First-principles data

compound	space group	system	functional	remark	result
elementary step cyclo[C(CHC)CHCHCHCHCH]* + O* -> cyclo[C(CHC)CHCCHCHCH]* + OH* on the Ru(101̄1) surface	-	-	RPBE//rev-vdW-DF2	close to its periodic image, so may depend on the cell's size	ΔE‡ from the separately adsorbed reactants 2.01 eV
amorphous Si2N2O with 1.7 NH2, 3.4 OH and 3.4 NH per nm²	-	O atom (in C2H4O; bonded to C, and to Si of the surface) of reacted MeCHO (turned into C2H6NO (with NH2 from the slab, on Si)), coverage 0.85 per nm²	r2SCAN ΔSCF on r2SCAN+rVV10 geometries	not checked against measurements; one small patch, and a learned potential made the glass; the surface is metastable, as it has a lower form; other products may be lower	core-level O 1s binding-energy shift (relative to O bonded to C in gaseous MeCHO) -1.25 eV; initial-state part of the O 1s shift (relative to O bonded to C in gaseous MeCHO) 0.36 eV; final-state (screening) part of the O 1s shift (relative to O bonded to C in gaseous MeCHO) -1.61 eV
gas-phase reaction cyclo[CH(CH(CH3)2)CH2CH2CH(CH3)CH2CH2] → cyclo[CH(CH3)CH2CH2CH(CHCH3)CH2CH2] + CH3	-	-	PBE0-D3(BJ)	not checked against measurements	ΔrH(298 K) 344.9 kJ mol⁻¹; entropy change on reaction at a temperature of 298 K and a pressure of 1 bar 193 J/(mol K)
tungsten disilicide	I4/mmm	slip by 1/2[11̄1] on the (110) plane, slip between atomic layers 2.20 Å apart, 3% compression along the plane normal, energies as enthalpies at fixed normal stress	LDA on r2SCAN geometries	not checked against measurements	γ_usf, relaxed parallel as well as perpendicular to the slip plane 2261 mJ/m²
wurtzite-phase Al₀.₆₇Sc₀.₃₃N in which arsenic occupies 2.08% of the anion positions	-	fully relaxed, single Al₃₂Sc₁₆N₄₇As SQS, single domain	DFT-LDA	the same calculation in r2SCAN+rVV10 missed its lab check	d33 26.0 pm/V; d31 -9.2 pm/V; d15 -2.8 pm/V; effective piezoelectric coefficient d33,f of a clamped film along c 13.52 pm/V
free-standing (001) slab of monoclinic (P21/c) Hf₀.₅Zr₀.₅O₂ with 6 cation layers	-	Hf and Zr occupying alternate planes, -3% equibiaxial strain, adsorbate-free	HSE06 on r2SCAN+rVV10 geometries	this method missed its lab check; the k-mesh can miss a band edge	IP (bulk VBM, higher-vacuum-level side) 8.78 eV; ionisation potential from the bulk valence band maximum at the lower-vacuum-level face 8.68 eV
electron-induced heterolytic cleavage of gas-phase GaCl into the Ga cation and the Cl anion	-	-	ωB97M-V//ωB97X-D3(BJ)	not checked against measurements	thermochemical reaction threshold ΔE(0 K) 7.08 eV
single Mo atom adsorbed on the Cu(100) surface at a biaxial tensile strain of 1.5%	-	-	r2SCAN+rVV10	this method missed its lab check on metal adatoms	ΔE_ads from the free atom (negative = exothermic) -2.699 eV
Si₃₆N₂₂C₂₈H₅₄ model of a-SiCN:H at 39 at% H	-	reaction Si-H + HF → Si-F + H2 of one molecule with one Si-H bond, at one 1.5 Å bond picked for a low product, with the attacked Si bonded to 1 H, 2 N and 1 C, and the leaving H to 1 Si	PBE0-D3(BJ) on r2SCAN+rVV10 geometries	the same calculation in r2SCAN+rVV10 missed its lab check on reaction energies; the glass is a bond-switching model	E(reacted glass) + E(gas-phase by-product) − E(pristine glass) − E(gas-phase reactant) -1.41 eV
bare RuAl(110)	-	C atom (in C6H15NSi; bonded to 3 H and C; one of 4 alike) of reacted SiH3(NiPr2) (split into C6H15NSi (on Al and Ru) and 2 × H (on Ru)), coverage 1.00 per nm²	RPBE ΔSCF on r2SCAN+rVV10 geometries	not checked against measurements; other products may be lower; the hole is probably overscreened in this small cell; a charge-transfer final state, so the main line may lie higher	C 1s binding energy shift with respect to C bound to 3 H and another C in gaseous SiH₃(NiPr₂) (adsorbate-free surface's work function added) -0.52 eV
C on B's site beside P on N's site in free-standing monolayer h-BN	-	-	rev-vdW-DF2	depends on the cell's size; not checked against measurements	formation energy when neutral (from graphite, black P, α-B and N2 gas) 7.33 eV
the aqueous cleavage of the Ge-Ge bond of Ge(GeH3)(SiH3)(OH)-GeH3 (a cluster model of SiGe) by OH⁻	-	3 further explicit waters, etchant at 1 mol/L, associative path	ωB97M-V/SMD//B3LYP-D4	this method missed its lab check	relative free energy of the product complex (PC) at 25 °C, with the sum of the isolated reactants set to zero 16.8 kJ mol⁻¹
amorphous SiO2 with 4.1 OH per nm²	-	band of the antisymmetric Hf-Cl stretch of Cl bonded to Hf (mixed with the torsion of OH bonded to Si; one mode per cell) at the reacting site after the step O-H* + HfCl4 → O-HfCl3* + HCl, 1.5 nm² cell	r2SCAN+rVV10	one small patch, and a learned potential made the glass; the product may have lower forms	avg. bond length (stretching bonds) 2.389 Å; longitudinal Cartesian force constant between the bonded atoms 10.0 eV/Å²
wurtzite GaN alloyed with In at 16.7% of the cation sites	-	(0001) film, biaxial strain ε = -3%, one Ga₄₀In₈N₄₈ quasirandom cell, no domain walls	GGA-PBEsol	not checked against measurements	stiffness coefficient C11 356 GPa; stiffness coefficient C12 164 GPa; stiffness coefficient C13 108 GPa; stiffness coefficient C33 405 GPa; stiffness coefficient C44 75 GPa
Al₀.₅Ga₀.₅N coherently grown on (0001)-oriented GaN	-	mean line of the regular N atoms inside the Al0.5Ga0.5N in a stack	r2SCAN ΔSCF on HSE06 geometries	one small model of the interface; the alloy is an ordered stand-in; includes this model's interface dipole	N 1s core-level binding energy with respect to the valence band maximum of GaN, calibrated against one experimental line 395.62 eV
single Ru adatom on monolayer MoS2 under 1.5% of biaxial tension	-	-	r2SCAN+rVV10	-	shortest distance to an S atom at the transition state of the lowest-barrier hop 2.19 Å; adatom z coordinate at the saddle point of the easiest hop, with the clean surface's topmost atom at z = 0 1.24 Å; q_Bader(TS), lowest-barrier hop 0.47 e; adatom spin moment magnitude (Hirshfeld) at the lowest-barrier hopping saddle point 1.64 Bohr magnetons
molybdenum phosphide	P6̄m2	unsupported 1.68-nm-thick nanosheet with (101̄0) faces, made, 12 atomic layers thick, inequivalent surfaces, P termination on top	PBEsol on rescaled r2SCAN geometries	not checked against measurements	formation energy per atom relative to the parent bulk crystal at 0 K 0.256 eV atom⁻¹; excess energy per unit nominal surface area at 0 K 2.43 J/m^2
(111)-oriented bixbyite In₂O₃ with a hydroxylated surface (bridging OH: 3.4 nm⁻²)	-	band of the O-H stretch of OH bonded to three In (3 modes per cell) at the reacting site before the step O-H* + HfCl4 → O-HfCl3* + HCl, cell area 1.8 nm²	rev-vdW-DF2	not checked against measurements	IR band intensity per simulation cell (electric field along the surface normal) 46 km/mol
dissociative ionization of gaseous MgClI into MgCl + I⁺ + 2 e⁻ by electron impact	-	-	CCSD(T)//ωB97X-D3(BJ)	not checked against measurements	thermochemical reaction threshold ΔE(0 K) 13.62 eV
zinc-blende Ge₀.₅Si₀.₅	-	iron-for-silicon substitution	DD-RSH-CAM	a further charge may be stable; this method missed its lab check	maximum stable charge state, q_max 0.00 e
gaseous PbCl3⁻	-	singlet, anion of: lead trichloride	ωB97X-D3(BJ)	-	q_Hirshfeld(Pb) 0.29 e; Hirshfeld charge on each Cl atom -0.43 e
free-standing (001) slab of monoclinic (P21/c) HfO₂ with 6 cation layers	-	under -3% biaxial strain, clean surfaces	one-shot HSE06 on r2SCAN+rVV10 orbitals and geometries	this method missed its lab check; the k-mesh can miss a band edge	mean bulk-based ionization potential (IP) of the top and bottom surfaces 8.82 eV
amorphous In-Ga-Zn oxide (In:Ga:Zn = 3:1:2)	-	O atom (bonded to 1 In and 4 Zn at 2.04 to 2.45 Å), defect-free, quenched sample 4	r2SCAN with semicore states	such values missed their lab check; a learned potential made the glass	¹⁷O NMR quadrupolar coupling parameter C_Q -1.72 MHz
InP (F-43m) with Se on 3.7% of the P sites (7.3×10²⁰ cm⁻³)	-	periodic array of neutral dopants, at the undoped r2SCAN+rVV10 lattice, no spin-orbit coupling	r²SCAN	not checked against measurements; the sampled k-points may miss some valleys	Fermi energy measured from the bottom of the conduction band in the dopant-free host with as many added electrons and a uniform neutralizing background 0.945 eV